Calculated properties

[SOGGA] CrMn₂Ga [Fm3̄m] (remark: doubtful): energy of formation = -0.10 eV per atom
[PET-OMat-S (machine-learned potential)] Na₂CdGeSe₄ [I4̄2m]: energy of formation = -0.71 eV per atom
[r²SCAN+D3(BJ)] ZrNbSe₄ [P2/m]: energy of formation = -1.23 eV per atom
[HSE06] Lu₃GeSe₂ [Immm]: energy of formation = -1.63 eV per atom
[r2SCAN] V4AgCuC2 [P-6m2]: energy of formation = -0.30 eV per atom
[r²SCAN-L] Hf2S [P-3m1]: energy of formation = -1.09 eV per atom
[PET-OMat-S (machine-learned potential)] ordered GaP₀.₂As₀.₄Sb₀.₄ [Imm2]: energy of formation = -0.24 eV per atom
[PET-OMat-S (machine-learned potential)] MgMnPt₄Au₂N₂ [I4/mmm] (remark: not the ground state): energy of formation = -0.01 eV per atom